PBE run on TiSnSrBaO6 in Pmm2 finished: mean distance from Sr to its 12 nearest neighbours = 2.880 Å